Calculations on H interstitial in amorphous In-Ga-Zn-O (In:Ga:Zn = 10:1:1) (averaged over samples) with HISS + transition-state theory with r2SCAN prefactors (remark: a learned potential made the glass; the activation energy is too high, to judge by measurements) yield a log₁₀ D$_{eff}$ (cm² s⁻¹) at 100 °C, accounting for trapping in charge state -1, with the Fermi level at the conduction-band minimum of -21.4, a log₁₀ D$_{eff}$ (cm² s⁻¹) at 200 °C, accounting for trapping in charge state -1, with the Fermi level at the conduction-band minimum of -17.1, a log₁₀ D$_{eff}$ (cm² s⁻¹) at 300 °C, accounting for trapping in charge state -1, with the Fermi level at the conduction-band minimum of -14.3 and a log₁₀ D$_{eff}$ (cm² s⁻¹) at 400 °C, accounting for trapping in charge state -1, with the Fermi level at the conduction-band minimum of -12.3.